scheelite hafnium germanate, element: O, temperature: 1200, vacancies: 2
functional: PET-MAD corrected by r2SCAN, by classical dynamics
activation energy of O's diffusion with 2% of its sites empty, in dynamics under a potential corrected by DFT: 1.15 eV

Ir1 La2 O6 (P21/c, monoclinic)
functional: PET-OMat corrected by r2SCAN, by classical dynamics
activation energy of O's diffusion with 2% of its sites empty, in dynamics under a potential corrected by DFT: 0.82 eV
log10 of O's tracer diffusion coefficient (or its upper limit) at 1200 K with 2% of its sites empty, in dynamics under a potential corrected by DFT: -8.09 cm²/s
log ionic conductivity of O (or its upper limit) at 1200 K with 2% of its sites empty: -3.41 log₁₀ of S/cm

La10 O21 Zn6 (Pm, monoclinic)
functional: PET-MAD corrected by r2SCAN+U, by classical dynamics
activation energy of O's diffusion with 2% of its sites empty, in dynamics under a potential corrected by DFT: 0.69 eV
log10 of O's tracer diffusion coefficient (or its upper limit) at 1200 K with 2% of its sites empty, in dynamics under a potential corrected by DFT: -5.66 cm²/s
log ionic conductivity of O (or its upper limit) at 1200 K with 2% of its sites empty: 0.00 log₁₀ of S/cm

rhombohedral LaCuO3
functional: PET-OMat corrected by r2SCAN+U, by classical dynamics
activation energy of O's diffusion with 2% of its sites empty, in dynamics under a potential corrected by DFT: 0.82 eV
log10 of O's tracer diffusion coefficient (or its upper limit) at 1200 K with 2% of its sites empty, in dynamics under a potential corrected by DFT: -6.79 cm²/s
log ionic conductivity of O (or its upper limit) at 1200 K with 2% of its sites empty: -1.19 log₁₀ of S/cm

La4 O9 Zn3 (Pnma, orthorhombic), element: O, temperature: 1200, vacancies: 2
functional: PET-MAD corrected by r2SCAN+U, by classical dynamics
remark: from a line fitted to a curved Arrhenius plot
activation energy of O's diffusion with 2% of its sites empty, in dynamics under a potential corrected by DFT: 1.18 eV

barium cuprate (P4/mmm, tetragonal), element: O, temperature: 1200, vacancies: 2
functional: PET-OMat corrected by r2SCAN+U, by classical dynamics
remark: from a line fitted to a curved Arrhenius plot
activation energy of O's diffusion with 2% of its sites empty, in dynamics under a potential corrected by DFT: 0.78 eV

Ba2 Bi2 O5 (Pnnm, orthorhombic), element: O, temperature: 1200, vacancies: 2
functional: PET-MAD corrected by r2SCAN+U, by classical dynamics
remark: from a line fitted to a curved Arrhenius plot
activation energy of O's diffusion with 2% of its sites empty, in dynamics under a potential corrected by DFT: 1.01 eV